RuGa2Al6 in P-62m by r2SCAN -> volume 15.8 Å³ per atom